Simulation summary

B3W2 (space group Imm2, orthorhombic), (100) surface, 4.5 Å film
functional: HSE06 hybrid DFT
N(E) within ~0.2 eV of EF: 0.242 states/eV per atom

galena (PbS) (space group Fm-3m, cubic)
functional: DFT-LDA
calculated width of the largest electronic gap close to EF: 0.230 eV
calculated occupied-unoccupied gap: 0.230 eV
observed: band gap 0.39 eV (300 K)

Te2W (space group P-6m2, hexagonal), 2D form, 3 layers
functional: LDA+SOC
electron affinity χ: 3.97 eV

Mn4RhTa5 (space group P4/mmm, tetragonal), (101) surface, 11.8 Å film
functional: r2SCAN+rVV10
remark: doubtful: it includes the strain energy of another functional's geometry
surface energy per unit area: 2.97 J/m2

ordered WS0.5Se1.5 (space group P3m1, trigonal)
functional: r2SCAN+rVV10
lattice parameter a: 3.266 Å
lattice parameter c: 25.96 Å

SrMgAu5 (space group I-4m2), (100) surface, 10.7 Å film
functional: PET-OMAD-S (machine-learned potential)
surface energy per unit area: 1.02 J/m2

Al3Cu4 (space group R-3, rhombohedral), neutral Al-on-Cu antisite defect (next to 6 Al and 8 Cu), 28-atom cell, Cu-rich
functional: revTPSS
remark: doubtful: it includes the strain energy of another functional's geometry
formation energy E_f: 1.10 eV

Mg3V2O8 (space group Cmce)
functional: WC
remark: doubtful: it includes the strain energy of another functional's geometry
formation enthalpy: -2.73 eV atom⁻¹